Simulation summary

compound  case  method  remark  result
amorphous InGaZnO4 of low density (4.75 g/cm³)  Zn atom (neighbours O at 1.85, 1.88 and 1.89 Å; nearest metal Zn at 2.73 Å; 2.55 Å from the defect) at an O vacancy holding two H (charge +1; as H2; the missing O was bonded to 1 Ga and 2 Zn; nearest metals Ga at 1.8 Å, Zn at 2.6 Å, Zn at 2.8 Å, In at 3.1 Å and Ga at 3.7 Å)  r2SCAN  not checked against measurements; a learned potential made the glass; the structure isn't a minimum in HSE06; the isotropic part lacks core polarization; this form is never the stable one in HSE06  isotropic HFCC of ⁶⁷Zn -2.3 MHz; smallest-magnitude principal value of the ⁶⁷Zn hyperfine tensor 0.4 MHz; intermediate-magnitude principal value of the ⁶⁷Zn hyperfine tensor -2.5 MHz; largest-magnitude principal value of the ⁶⁷Zn hyperfine tensor -4.6 MHz
pristine W(110)  reaction [S]* + AlMe2(OiPr) → Me* + [S]AlMe(OiPr)* (AlMe2(OiPr) = isopropoxodimethylaluminium) at a full inhibitor layer of butanethiol (bound by BuSH → C4H9* + S* + ½ H2; 2.7 per nm²), 1.48 nm² cell  r2SCAN+rVV10  an unconfirmed saddle  transition-state Al–S distance (reacting atoms) 2.36 angstrom; transition-state Al–C distance (reacting atoms) 2.23 angstrom; transition-state C–W distance (reacting atoms) 2.52 angstrom
clean GaAs(110)  reaction Bi (adatom) + As (top layer) → Bi (top layer) + As (adatom) (an adatom's exchange into the top layer), 1.35 nm² cell  HSE06-D3(BJ)//r2SCAN+rVV10  not checked against measurements  reaction energy 0.83 eV
HCHO_ads on ruthenium (10-11)  -  r2SCAN+rVV10//rev-vdW-DF2  the same calculation in rev-vdW-DF2 missed its lab check  adsorption energy E_ads (negative = bound) -2.24 eV; ΔEf (vs. CH₄(g), H₂O(g), H₂(g)) 0.37 eV